DFT-PBEsol gives Hf3NbC2N2 [R-3m] (remark: doubtful: the k-mesh, or the interpolation on it, may be too coarse) a mean density of states in a window of roughly ±0.2 eV centred on E_F of 0.282 states/eV per atom.

DFT (LDA) gives CaFeNiSi2 [I-4m2] (remark: doubtful: the average over energy may be far from the value at the Fermi level itself, and can even change the other way) a mean density of states in a window of roughly ±0.2 eV centred on E_F of 0.521 states/eV per atom.

OFR2 gives HfTiGe [P-62m] (+2% [11-20] uniaxial strain) a mean density of states in a window of roughly ±0.2 eV centred on E_F of 0.479 states/eV per atom.

revTPSS gives Mg2SnHg2S5 [R3m] (at 12 GPa) a mean density of states in a window of roughly ±0.2 eV centred on E_F of 0.139 states/eV per atom.

rMS-RPBEl gives Ti3Co4Ag [R-3m] (lattice fixed to that of Ti3Co4Cu) a mean density of states in a window of roughly ±0.2 eV centred on E_F of 0.745 states/eV per atom.

hybrid DFT (HSE06) gives TiMo2Al2 [P4/mbm] (-3.6% biaxial (110) strain at constant perpendicular cell length) a mean density of states in a window of roughly ±0.2 eV centred on E_F of 0.173 states/eV per atom, an E(ε) − E(0) of 61.81 meV/atom and a half-trace of the in-plane stress tensor (compression negative) of -19.54 GPa.

MGGAC predicts that Ru2Si3 [P-3m1] has a mean density of states in a window of roughly ±0.2 eV centred on E_F of 0.500 states/eV per atom.

DFT (LDA) predicts that Pd5Ag2Sb [I4/mmm] has a mean density of states in a window of roughly ±0.2 eV centred on E_F of 0.442 states/eV per atom.

DFT-PBEsol predicts that Co5Pd [P4/mmm] has a mean density of states in a window of roughly ±0.2 eV centred on E_F of 1.128 states/eV per atom, a spin polarization near the Fermi level of -72.88 % and a largest local magnetic moment (spin contribution) of 1.699 μB.

DFT (r2SCAN) predicts that Ru2Ag2Co [R3m] has a mean density of states in a window of roughly ±0.2 eV centred on E_F of 0.788 states/eV per atom, a spin polarization near the Fermi level of -2.56 % and a largest local magnetic moment (spin contribution) of 1.895 μB.

BEEF-vdW gives Y2ScInN [P4/mmm] a mean density of states in a window of roughly ±0.2 eV centred on E_F of 0.492 states/eV per atom, an arithmetic mean of the Voigt and Reuss shear moduli of 66.76 GPa, a Hill Young's modulus E_H of 160.8 GPa, an elastic constant C11 of 182.7 GPa, an elastic constant C12 of 33.47 GPa and an elastic constant C13 of 53.18 GPa.

TM predicts that BaRhF6 [R-3m] has a mean density of states in a window of roughly ±0.2 eV centred on E_F of 0.688 states/eV per atom, a spin polarization near the Fermi level of -98.82 % and a largest local magnetic moment (spin contribution) of 0.655 μB.